r2SCAN on HSE06 geometries gives Ru on Zr's site in monoclinic ZrO2 (P21/c) (charge -3, spin 1/2, about C1 symmetry, nucleus: Zr with 7 O at 1.98 to 2.30 Å, 3.65 Å from the atom with the most spin) (remark: hardly checked against measurements for such a metal; this charge is never the stable one; the isotropic part lacks core polarization; in a test radical the isotropic part was over 25% off the all-electron value) an axial hyperfine parameter b of ⁹¹Zr (defined by A∥ = a + 2b) of -0.50 MHz.